## SiOCH, modeled as methylated amorphous SiO2 with 2.8 Si-CH3 and 1.4 OH per nm², reaction O-[C3H9Si]* + TaCl5 → O-TaCl4* + [C3H9Si]Cl at a full inhibitor layer of (dimethylamino)trimethylsilane (bound by SiMe3(NMe2) + H* → SiC3H9* + C2H7N; 0.7 per nm²), A = 1.45 nm², P = 10 Pa
transition-state theory on HSE06-D3(BJ)//r²SCAN+rVV10 results
remark: not checked against measurements; one patch of a glass that a learned potential made; the slab may have a lower form; with estimated vibrations
Arrhenius E_a of the reaction from the adsorbed state at 400 °C: 1.80 eV
log10 of the forward rate constant from the adsorbed state (s⁻¹) at 400 °C: -1.3
lg(k_rev/s⁻¹), T = 400 °C: -2.7
log10 of the reactive sticking coefficient at 400 °C: -13.7

## amorphous Si3N4 with 4.3 NH2 and 4.3 NH per nm², reaction [C3H4F3S]* + MoCl5 → Cl* + [C3H4F3S]MoCl4 at a full inhibitor layer of CF3C2H4SH (bound by CF3C2H4SH + NH2* → C3H4SF3* + NH3; 3.4 per nm²), 1.16 nm² cell, gas at 10 Pa
transition-state theory on r²SCAN+rVV10 results
remark: not checked against measurements; an unconfirmed saddle; its edge-sharing tetrahedra may be unusually reactive; one patch of a glass that a learned potential made; the slab has a lower form; with estimated vibrations
Arrhenius E_a of the reaction from the adsorbed state at 400 °C: 1.31 eV
base-10 logarithm of the Arrhenius A factor for reaction from the adsorbed precursor state in s⁻¹ at 400 °C: 10.7
log10 of the forward rate constant from the adsorbed state (s⁻¹) at 400 °C: 0.9
lg(k_rev/s⁻¹), T = 400 °C: -1.2
log10 of the reactive sticking coefficient at 400 °C: -11.8

## bare TiN(100), reaction Ru(PhEt)(Et-chd) → Ru(PhEt)* + Et-chd* (Ru(PhEt)(Et-chd) = (1-ethyl-1,4-cyclohexadiene)(ethylbenzene)ruthenium) at a full inhibitor layer of aniline (bound by aniline → C6H6N* + ½ H2; 4.5 per nm²), 1.78 nm² cell, gas at 10 Pa
transition-state theory on r²SCAN+rVV10 results
remark: not checked against measurements; a structure isn't fully relaxed; a surface atom is drawn up, over an unknown barrier; from a constrained structure, not a true saddle; its electronic state is in doubt; with estimated vibrations
Arrhenius E_a of the reaction from the adsorbed state at 250 °C: 5.95 eV
base-10 logarithm of the Arrhenius A factor for reaction from the adsorbed precursor state in s⁻¹ at 250 °C: 13.9
log10 of the forward rate constant from the adsorbed state (s⁻¹) at 250 °C: -43.5
log10 of the reactive sticking coefficient at 250 °C: -57.9

## amorphous HfO2 film surface with an areal OH density of 6.7/nm², reaction O-H* + HfCp(NMe2)3 → O-Hf(C5H5)(NMe2)2* + HNMe2 (HfCp(NMe2)3 = (cyclopentadienyl)tris(dimethylamido)hafnium) at a full inhibitor layer of butanethiol (bound by BuSH + OH* → C4H9S* + H2O; 3.3 per nm²), less one molecule per cell,, A = 1.19 nm², P = 10 Pa
transition-state theory on optB88-vdW//r²SCAN+rVV10 results
remark: not checked against measurements; an unconfirmed saddle; one patch of a glass that a learned potential made; with estimated vibrations
Arrhenius E_a of the reaction from the adsorbed state at 250 °C: 0.09 eV
log10 of the forward rate constant from the adsorbed state (s⁻¹) at 250 °C: 10.7
log10 of the reactive sticking coefficient at 250 °C: -0.6

## amorphous Al2O3 film surface with an areal OH density of 7.2/nm², reaction OH* + Si(nBu)(OH)3 → C4H11O3Si* + H2O (Si(nBu)(OH)3 = butyltrihydroxysilane), A = 1.11 nm², P = 10 Pa
transition-state theory on ωB97M-V//r²SCAN+rVV10 results
remark: r2SCAN+rVV10 missed its lab check on sticking probabilities; one patch of a glass that a learned potential made; the slab has a lower form; with estimated vibrations
Arrhenius E_a of the reaction from the adsorbed state at 250 °C: 0.60 eV
log10 of the forward rate constant from the adsorbed state (s⁻¹) at 250 °C: 7.9
lg(k_rev/s⁻¹), T = 250 °C: 12.8
log10 of the reactive sticking coefficient at 250 °C: -0.1

## bare W(110), reaction Hf(NMe2)4 → C8H23HfN4* + H* (by C-H scission; Hf(NMe2)4 = tetrakis(dimethylamido)hafnium) at a full inhibitor layer of 2,2,6,6-tetramethyl-3,5-heptanedione (enol) (bound by Hthd → C11H19O2* + ½ H2; 1.3 per nm²), 1.48 nm² cell, gas at 10 Pa
transition-state theory on r²SCAN+rVV10 results
remark: not checked against measurements; with estimated vibrations
Arrhenius E_a of the reaction from the adsorbed state at 250 °C: 0.94 eV
base-10 logarithm of the Arrhenius A factor for reaction from the adsorbed precursor state in s⁻¹ at 250 °C: 8.5
log10 of the forward rate constant from the adsorbed state (s⁻¹) at 250 °C: -0.5
log10 of the reactive sticking coefficient at 250 °C: -11.8

## bare (001) face of TiSi2 in the C54 structure (Strukturbericht notation), reaction Ru(tmm)(CO)3 → Ru(CO)3* + tmm* (Ru(tmm)(CO)3 = tricarbonyl(trimethylenemethane)ruthenium) at a full inhibitor layer of aniline (bound by aniline → C6H6N* + H*; 4.5 per nm²), A = 1.57 nm², P = 10 Pa
transition-state theory on rev-vdW-DF2//r²SCAN+rVV10 results
remark: not checked against measurements; from a constrained structure, not a true saddle; the inhibitors move aside, over an unknown barrier; the slab has a lower form; with estimated vibrations
Arrhenius E_a of the reaction from the adsorbed state at 250 °C: 3.95 eV
log10 of the forward rate constant from the adsorbed state (s⁻¹) at 250 °C: -26.6
log10 of the reactive sticking coefficient at 250 °C: -41.9

## H-capped silicon (100)-(2×1) surface, one H on each atom of the dimers, reaction Si-H* + AcOH → Si-OAc* + H2 (AcOH = acetic acid), A = 1.18 nm², P = 10 Pa
transition-state theory on r²SCAN+rVV10 results
remark: this method missed its lab check on sticking probabilities
Arrhenius E_a of the reaction from the adsorbed state at 250 °C: 0.98 eV
base-10 logarithm of the Arrhenius A factor for reaction from the adsorbed precursor state in s⁻¹ at 250 °C: 11.8
log10 of the forward rate constant from the adsorbed state (s⁻¹) at 250 °C: 2.4
lg(k_rev/s⁻¹), T = 250 °C: -4.5
log10 of the reactive sticking coefficient at 250 °C: -11.0

## clean (111) surface of copper, reaction [C4H9N]H* + RuO4 → [C4H9N]ORuO2(OH)* at a full inhibitor layer of butylamine (bound by BuNH2 → C4H10N* + ½ H2; 6.1 per nm²), A = 1.48 nm², P = 10 Pa
transition-state theory on rev-vdW-DF2//r²SCAN+rVV10 results
remark: not checked against measurements; an unconfirmed saddle; the adsorbed precursor is ionized, so this holds only at about one per cell; with estimated vibrations
Arrhenius E_a of the reaction from the adsorbed state at 250 °C: 1.22 eV
log10 of the forward rate constant from the adsorbed state (s⁻¹) at 250 °C: 0.6

## bare Ru(0001), reaction NMe3 → C3H8N* + H* (by C-H scission; NMe3 = trimethylamine), 1.01 nm² cell, gas at 10 Pa
transition-state theory on optB88-vdW//r²SCAN+rVV10 results
remark: r2SCAN+rVV10 missed its lab check on sticking probabilities
Arrhenius E_a of the reaction from the adsorbed state at 250 °C: 0.63 eV
log10 of the forward rate constant from the adsorbed state (s⁻¹) at 250 °C: 6.8
lg(k_rev/s⁻¹), T = 250 °C: 4.1
log10 of the reactive sticking coefficient at 250 °C: 0.0

## amorphous Ta2O5 film surface with an areal OH density of 4.7/nm², reaction O-H* + MoCl5 → O-MoCl4* + HCl at a full inhibitor layer of acetylacetone (enol) (bound by Hacac + OH* → C5H7O2* + H2O; 3.1 per nm²), less one molecule per cell,, A = 1.27 nm², P = 10 Pa
transition-state theory on rev-vdW-DF2//r²SCAN+rVV10 results
remark: not checked against measurements; one patch of a glass that a learned potential made; the slab has a lower form; with estimated vibrations
Arrhenius E_a of the reaction from the adsorbed state at 400 °C: 0.62 eV
log10 of the forward rate constant from the adsorbed state (s⁻¹) at 400 °C: 8.6
lg(k_rev/s⁻¹), T = 400 °C: 6.6
log10 of the reactive sticking coefficient at 400 °C: -0.2